DFT results

At the PBEsol level, Sc2Pd3Pt in R-3m shows a minimum optical phonon frequency ω_min at the Γ point (imaginary modes negative) of -65.70 1/cm.

At the RPA@r2SCAN level, HfNbZnIn in P4mm shows a formation energy of -0.1 eV per atom.

At the rVV10 level, Hg6SeS5 in P1 shows a formation energy of -0.2 eV per atom.

At the PBEsol level, IrCdRbBrCl5 in P1 shows a modulus of rigidity (Hill average) of 6.45 GPa, an E_VRH of 17.22 GPa, a Γ-point frequency of the computational cell's topmost phonon branch of 325.5 1/cm, a mixing energy relative to RbCdIrCl6 and RbCdIrBr6 in the P312 structure of -0.458 meV atom⁻¹, a Voigt-Reuss-Hill Poisson ratio ν_VRH of 0.335 and a longitudinal sound velocity v_l (polycrystalline) of 2.551 km s⁻¹.

According to PBEsol, Al4NP3 in Amm2 (at 8 GPa) (remark: without LO-TO splitting) has a top zone-centre optical mode of 612 1/cm.

According to HSE06, Cu2V in Immm has a S-wave velocity of the polycrystalline material of 2.450 km s⁻¹ and a Debye temperature Θ_D from the average sound velocity of 358.1 K.

According to HSE06, Mn7S3Te4 in Imm2 (lattice fixed to that of Zn7S3Te4) has a net magnetic moment μ of 2.5 Bohr magnetons per atom.

According to GFN1-xTB (tight binding), ordered Si0.5Ge0.5 in P-6m2 (shear strain of +2.4% between the [0001] and [11-20] directions) has a minimum optical phonon frequency ω_min at the Γ point (imaginary modes negative) of 49.73 1/cm.

At the HSE06 level, SrGeNb2O8 in C2/m shows a cell length a of 8.875 angstrom, a b of 5.777 angstrom, a unit-cell parameter c of 7.150 angstrom, a theoretical density of 4.295 g/cm^3, a mean nearest-neighbour (NN) spacing of 1.889 angstrom and a β (conventional cell) of 90.09 °.

At the PBEsol level, TiZr2MoN4 in P3m1 shows a minimum optical phonon frequency ω_min at the Γ point (imaginary modes negative) of 94.68 1/cm.

According to PET-OMat-S (machine-learned potential), ZnFeY2C in P4/mmm (+3.6% axial strain in the [110] direction) has a mean atomic volume of 18 Å^3/atom.

At the optB88-vdW level, ZnWNb2 in P4/mmm shows a calculated energy gap of 0.0 eV.

At the PBEsol level, RbCsPtC2 in P3m1 shows a c33 of 309.2 GPa, a c44 of 4.80 GPa and a Voigt-Reuss-Hill Poisson ratio ν_VRH of 0.316.

At the PBEsol level, In5As3O3 in Pmm2 shows a Debye temperature Θ_D from the average sound velocity of 199.5 K.

At the PBEsol level, AlAgTi in P63/mmc shows a formation energy of -0.2 eV per atom.

At the PBEsol level, ordered Hf0.75Ti0.25P in P3m1 (under an applied pressure of 5 GPa) shows an electronic density of states near the Fermi level (within about 0.2 eV) of 0.259 states/eV per atom.